Computed values

CH₃N(CH₂)CH₃(ads) → N(CH₃)₂(ads) + CH₂(ads) on Al-terminated theta-CuAl₂(001) by harmonic transition-state theory on RPBE//rev-vdW-DF2 => log10(kf/s⁻¹) at 200 °C 3.3, log10(kf/s⁻¹) at 300 °C 5.1, log10(kf/s⁻¹) at 400 °C 6.5, log10 of the site-normalized backward rate constant in s⁻¹ at unit coverages, 300 °C -3.9
YAl3N4 (space group Cm), Na on Al's site, an ordered alloy, on the 2a site with 4 N neighbours at a mean 1.95 Å by G0W0@r²SCAN + r²SCAN relaxation energies (remark: the host's gap may be too narrow; not converged with the cell's size; not checked against measurements) => E(-1/0) - E_VBM 1.49 eV, E(-2/-1) - E_VBM 1.35 eV